When the etch step (*Ge)2(*GeF)GeF + F2(g) → (*Ge)2GeF2 + *GeF2 (F2 breaking the Ge-Ge dimer bond) on Ge(100)-(2×1), with one F on each dimer atom (1.28 nm² cell) is calculated with r2SCAN+rVV10, the length of the new Ge-F bond in the product (shorter of two) is 1.72 Å and the length of the new Ge-F bond in the product (longer of two) is 1.78 Å.